CoSn$_{4}$ (Ccce), cell parameters taken from AuSn$_{4}$ by DFT-PBEsol => calculated VBM–CBM gap 0.00 eV
NiAgZn5 (P4/mmm) by DFT-HSE06 => calculated VBM–CBM gap 0.00 eV
In$_{3}$Al$_{2}$Ga$_{2}$SbAs$_{6}$ (Cm) by HSEsol => calculated VBM–CBM gap 0.78 eV
B2NP (P3m1), at 8 GPa by revM11 => calculated VBM–CBM gap 5.25 eV
Ba$_{2}$N$_{2}$F (C2/c), (001) biaxial strain, ε = +2% by OFR2 => calculated VBM–CBM gap 0.00 eV
ScHfIr2 (C2/m) by DFT-r2SCAN => calculated VBM–CBM gap 0.00 eV
HgCu$_{3}$O$_{2}$ (P2) by LAK => calculated VBM–CBM gap 0.00 eV
ordered Sc$_{0.25}$In$_{0.25}$Al$_{0.5}$N (P$\bar{4}$m2), at p = 15 GPa by DFT-HSE06 => calculated VBM–CBM gap 3.47 eV
V$_{4}$MoC$_{4}$ (I4/m) by LDA+SOC => calculated VBM–CBM gap 0.00 eV
InAl4P2Sb3 (R3m), at 4 GPa by DFT-HSE06 => calculated VBM–CBM gap 1.10 eV
ordered Sc$_{0.25}$Ga$_{0.5}$Al$_{0.25}$N (P$\bar{4}$2m), (100) biaxial strain, ε = -2.4% by mBJ => calculated VBM–CBM gap 3.77 eV
ordered Cd$_{0.5}$Mg$_{0.5}$Se$_{0.25}$Te$_{0.75}$ (R3m) by optB86b-vdW => calculated VBM–CBM gap 0.74 eV
Y$_{3}$Cu$_{2}$ (Cmmm) by DFT-HSE06 => calculated VBM–CBM gap 0.00 eV
SrAlPt2Sn (I-4m2) by DFT-HSE06 => calculated VBM–CBM gap 0.00 eV
Si$_{3}$CGe$_{2}$ (I$\bar{4}$m2) by HSEsol => calculated VBM–CBM gap 0.00 eV
InGeTe (R-3m) by HISS+SOC (remark: doubtful: so small a gap may close between the k-points) => calculated VBM–CBM gap 0.02 eV
HfMnAu$_{4}$ (C2/m) by DFT (LDA) => calculated VBM–CBM gap 0.00 eV
LaYTa2O8 (P2), -2.4% biaxial strain in the (001) plane by DFT-HSE06 => calculated VBM–CBM gap 5.61 eV
Al$_{4}$NP$_{3}$ (Amm2), (001) biaxial strain, ε = -0.75% by DFT-HSE06 => calculated VBM–CBM gap 0.31 eV
Sr$_{3}$CuAg$_{2}$As$_{3}$ (R32), -3% biaxial (10$\bar{1}$0) strain at constant perpendicular cell length by DFT-PBEsol => calculated VBM–CBM gap 0.00 eV
SrSnSe$_{2}$ (R$\bar{3}$m) by HSE12 => calculated VBM–CBM gap 1.82 eV
CoInSi (P2$_{1}$/m), (010) biaxial strain, ε = +1% by DFT-HSE06 => calculated VBM–CBM gap 0.00 eV
TiPt$_{2}$S$_{2}$Se$_{4}$ (P3m1), (0001) biaxial strain, ε = -0.5% by GFN1-xTB (tight binding) (remark: doubtful: it relaxed to a cell whose proportions differ from the given one's by over 8%) => calculated VBM–CBM gap 0.00 eV
NbAu2 (P6/mmm) by HISS+SOC => calculated VBM–CBM gap 0.00 eV
In2Ga2AsSb2P (Pm) by HISS => calculated VBM–CBM gap 0.55 eV
Cd2SSe (R3m) by PBEsol+D3(BJ) => calculated VBM–CBM gap 0.71 eV
PbCd$_{5}$Te$_{5}$S (R3) by DFT-HSE06 => calculated VBM–CBM gap 0.84 eV
Hf$_{2}$PdAg$_{3}$ (P4mm) by DFT-PBEsol => calculated VBM–CBM gap 0.00 eV
KSnFI$_{2}$ (P2$_{1}$/m), (001) biaxial strain, ε = -3% by GW (G0W0@r2SCAN) => calculated VBM–CBM gap 4.09 eV
Cs$_{5}$CuO$_{2}$Te (P4/mmm) by DFT-HSE06 => calculated VBM–CBM gap 1.92 eV
Nb$_{2}$IrCo$_{3}$ (R$\bar{3}$m) by DFT-HSE06 => calculated VBM–CBM gap 0.00 eV
LiRuF$_{6}$ (P312), +3% biaxial (11$\bar{2}$0) strain at constant perpendicular cell length by DFT-HSE06 => calculated VBM–CBM gap 3.58 eV